rev-vdW-DF2 run on bare Re(0001), ordered monolayer of the thiol C12H26S (R-SH → RS* + ½ H2, R = dodecyl), 3.81 molecules per nm², 1 per cell (remark: this kind of calculation missed its lab check; such changes were mostly too negative) finished: work function shift relative to the uncoated surface = -1.74 eV
PBEsol run on OH-terminated α-cristobalite SiO2(101) with 4.9 single Si-OH groups per nm², band of the Al-O stretch of O bonded to two Al and C (mixed with the rock of CH3 bonded to C; skeletal bend at Al bonded to C and three O; one mode per cell) at the reacting site after the step O-SiMe3* + [AlMe2(OiPr)]2 → O-Al2Me3(OiPr)2* + SiMe4 (earlier: SiMe3(NMe2) binds at O-H and loses NMe2 as HNMe2), 1.6 nm² cell (remark: the product may have lower forms) finished: bond length averaged over the stretching bonds = 1.867 angstrom
TASK run on Si dangling bond (backed by two O and one Si) with added S near the interface of SiO2 on Si(001) (model 2), 0.9 Å into the amorphous SiO2 from interface 1 (remark: one site in one model; shallow levels aren't counted; a lower structure may be missing; the passivant also bonds to other atoms; includes a wider rearrangement of the stack; its rebonding leaves an atom further out short of a bond) finished: thermodynamically stable charge state with the Fermi level at the Si valence band maximum = 0.00 e, defect charge state with the Fermi level at the Si conduction band edge = -1 e
HISS run on a Si dangling bond (backed by three C) near the interface of Al2O3 on 4H-SiC(0001), 0.9 Å into the 4H-SiC from interface 1, the Si face, (0001), of 4H-SiC against Al2O3, total charge -1, reaction: among the atoms of Si-H + H in a bond of the channel, a step that breaks C-H, Si-H, O-Al and Al-O and forms Si-C, Si-H, O-Al, Al-O, Al-H, Al-O, O-Al and Al-H (remark: one path at one site in one model; a more direct path may be much lower; more than one step, with one saddle converged; not checked against measurements) finished: forward activation energy = 1.20 eV, backward barrier = 3.80 eV
HSE06-D3(BJ)//r2SCAN+rVV10 run on (10-14) NiCl2 surface, ligand transfer Cl* + Sn(acac)2 → acac* + SnCl(acac), which hands acac to a top Ni atom (originally bonded to 5 Cl), 1.44 nm² cell (remark: not checked against measurements; crowded by its periodic images) finished: energy of adsorption before the reaction step (negative if bound) = -1.53 eV
r2SCAN+rVV10 run on shorted capacitor of polar (Pca21) ZrO2 (001) on Ti-ended TiN(111) and under Mo(110), 8 cation planes thick, rock-salt TiN and bcc Mo strained to fit the film, abrupt single-domain model, polarization counted from cubic fluorite, polarized toward the top interface (remark: not checked against measurements) finished: internal electric field along the film normal (positive along the polarization) = 3.5 MV/cm
r2SCAN on HSE06 geometries run on HfZrO4 in Pc, tungsten-on-hafnium substitution, polar orthorhombic phase, Hf and Zr in alternate (001) planes, charge +1, spin 1/2, about C1 symmetry, nucleus: Hf with 7 O at 2.02 to 2.26 Å, 3.79 Å from the atom with the most spin finished: Voronoi spin population of the atom = 0.003 electrons
harmonic transition-state theory on optB88-vdW//rev-vdW-DF2 run on reaction Rh(acac)(CO)2* + O* → Rh(CO)2* + CH3C(O)2CHC(CH3)O* on Rh(211) precovered with 7.9 O per nm², 1.78 nm² cell, acac: acetylacetonate (remark: the same calculation in rev-vdW-DF2 missed its lab check on clean surfaces' barriers; the surface itself rearranges; the layer rearranges into a higher form than its reference, and a lower one may exist; the barrier may be too low, as DFT didn't follow the whole path; DFT didn't follow the whole path; may be too fast, as any rise to the separated fragments isn't counted) finished: log10(kf/s⁻¹) at 200 °C, per site at unit coverages = -3.9, log10(kf/s⁻¹) at 300 °C, per site at unit coverages = -1.2, log10(kf/s⁻¹) at 400 °C, per site at unit coverages = 0.7